Simulation summary

Si substituted for Ni at the Σ3 (111)[1-10] STGB in cubic fluorite-type NiSi2 (most favourable site, one antisite defect per 0.88 nm²) was studied in r2SCAN, where its shortest Si-Si distance from the antisite atom equals 2.45 Å, its Bader charge of the Si antisite atom equals -0.29 e and its Voronoi volume of the Si antisite atom equals 15.8 Å³.

Si substituting for Ni at the coincidence interface of Si-terminated NiSi2(111) with Si-terminated 3C-SiC(111) (most stable site, one antisite atom per 1.13 nm², matched at 9:13 surface cells, rotated by 13.9°, SiC strained by 2.9% and 2.9%) was studied in r2SCAN (remark: an idealized interface, with no sites tried inside the SiC), where its shortest Si-Si distance from the antisite atom equals 2.38 Å, its Bader charge of the Si antisite atom equals -0.18 e, its Hirshfeld magnetic moment of the Si antisite atom equals 0.00 μB and its Voronoi volume of the Si antisite atom equals 14.2 Å³.

Within r2SCAN, Si on the Ti site at the (113) twin boundary in C54 TiSi2 (most stable site, one antisite atom per 0.72 nm², with a the shortest axis and c the longest) is found to have a shortest Si-Si distance from the antisite atom of 2.51 Å, a shortest Si-Ti distance from the antisite atom of 2.68 Å, a Bader charge of the Si antisite atom of -0.27 e and a Voronoi volume of the Si antisite atom of 15.7 Å³.

Si substituting for Co at the coincidence interface of Si-terminated CoSi2(111) with Ta-terminated WC-type TaN(0001) (lowest-energy site, 1 antisite per 0.86 nm², 7:12 surface-cell coincidence, twist 10.9°, TaN strain -2.2% and -2.2%) was studied in r2SCAN (remark: an idealized interface, with no sites tried inside the TaN), where its shortest Si-Si distance from the antisite atom equals 2.41 Å, its shortest Si-Ta distance from the antisite atom equals 2.59 Å, its Bader charge of the Si antisite atom equals -0.27 e, its Hirshfeld magnetic moment of the Si antisite atom equals 0.00 μB and its Voronoi volume of the Si antisite atom equals 14.6 Å³.